Crystal; Space group; lab value; Method; Remark; a-axis lattice constant [Å]; Lattice constant c [Å]
NiTa2O6; P42/mnm; a = 4.71, c = 9.12 Å (tetragonal, FeTa2O6 type); revPBE+D3; D3 may have made this false; 4.756; 9.093